Computed values

Calculations on a substrate-free Hf₀.₅Zr₀.₅O₂ film 8 cation layers thick, cut parallel to the (011) plane of the monoclinic P21/c crystal (38 Å² in-plane cell with alternate Hf and Zr layers, 3 O replaced by 3 × 2 F at each of the two surfaces) with r2SCAN+rVV10 (remark: the same calculation in HSE06 missed its lab check; the k-mesh can miss a band edge) yield an IE from the bulk valence band edge (two-face mean) of 9.75 eV.